DFT results

We ran MACE-MPA-0 (machine-learned potential) on Ga on the Si site (site 3 of 6) in PtSi₃P₂ (P1, triclinic) (1/24 substitution) and found that its substitution energy is 0.2 eV.